First-principles data

pyrite-type MgO2
functional: DFT (r2SCAN)
min. optical phonon freq. at Γ (imag. as negative): 228.0 cm^-1
isotropic average of the lattice thermal conductivity tensor at 300 K: 39.82 W/mK
Tr(κ_L)/3 at 300 K with zero isotopic mass variance: 42.38 W/mK

Ag2LaGeSi [No. 107], -1.2% biaxial strain parallel to (001)
functional: SevenNet-0 (machine-learned potential)
min. optical phonon freq. at Γ (imag. as negative): 80.04 cm^-1

SnInLa2 [No. 123]
functional: DFT (PBEsol)
min. optical phonon freq. at Γ (imag. as negative): 74.07 cm^-1

Cd3Ni2 [No. 164]
functional: DFT (r2SCAN)
min. optical phonon freq. at Γ (imag. as negative): 90.66 cm^-1

InTeS [No. 63], at 4.5 GPa
functional: DFT (r2SCAN)
min. optical phonon freq. at Γ (imag. as negative): -27.68 cm^-1

PdNi3 [No. 139]
functional: hybrid DFT (HSE06)
remark: doubtful: the run may have ended in a false, metastable or unconverged electronic or spin state
min. optical phonon freq. at Γ (imag. as negative): 142.3 cm^-1

LuAsTe [P4/nmm]
functional: DFT (PBEsol)
min. optical phonon freq. at Γ (imag. as negative): 52.12 cm^-1

SnAl2Se [No. 122]
functional: DFT (PBEsol)
min. optical phonon freq. at Γ (imag. as negative): 59.26 cm^-1

In2Sc4C [No. 139]
functional: DFT (PBEsol)
min. optical phonon freq. at Γ (imag. as negative): 87.53 cm^-1

TaCa2O4 [No. 139], at 2 GPa
functional: hybrid DFT (HSE06)
min. optical phonon freq. at Γ (imag. as negative): -46.62 cm^-1

Mg2C3 [No. 12], +3.6% uniaxial deformation along [001]
functional: DFT-LDA
min. optical phonon freq. at Γ (imag. as negative): 232.5 cm^-1

K2NaInF6 [I4/m]
functional: DFT (PBEsol)
min. optical phonon freq. at Γ (imag. as negative): -35.01 cm^-1

V5Mo [P-3m1], +1.2% biaxial strain in the (0001) plane
functional: DFT (r2SCAN)
min. optical phonon freq. at Γ (imag. as negative): 174.3 cm^-1

RuLu2LiO6 [No. 14], -1.6% uniaxial deformation along [010]
functional: PET-OMat-S (machine-learned potential)
min. optical phonon freq. at Γ (imag. as negative): 55.17 cm^-1

Ca3BN3 [No. 123]
functional: DFT-LDA
min. optical phonon freq. at Γ (imag. as negative): 109.0 cm^-1

ZnNbSc2 [No. 123]
functional: MACE-MPA-0 (machine-learned potential)
min. optical phonon freq. at Γ (imag. as negative): 96.81 cm^-1